an isolated slab with 5 metal-atom layers built from bulk P21/c HfO₂ in the (1̄11) orientation (with 4 HF taken up on each face per 44 Å² cell) was studied in r²SCAN+rVV10 (remark: not checked against measurements), where its surface stress f along the 6.69 Å cell axis (f > 0 for tension) equals -0.36 N/m, its tension-positive surface stress at right angles to the cell's 6.69 Å side equals -0.64 N/m and its absolute in-plane shear surface stress parallel to the 6.69 Å cell edge equals 0.13 N/m.